At the r2SCAN ΔSCF on r2SCAN+rVV10 geometries level, a surface Zr atom (bonded to 6 O, and to F of the adsorbate; 1.2 Å below the adsorbate-free surface's top heavy atom) beside intact adsorbed CF4 on clean m-ZrO2(-111) (surface concentration Γ = 0.75 nm⁻²) (remark: its lab check passed, but had no case like this; its calibration, in a metal, may not carry over; less sure for a transition metal in a compound) shows an E_B(Zr 3d5/2) (adsorbate-free surface E_vac = 0, calibrated to one experimental line) of 186.93 eV.